| Crystal | Space group | Theory | max. atomic spin moment ms [μ_B] |
|---|---|---|---|
| CsRbMgMnF6 | Pmmm | mBEEF | 4.662 |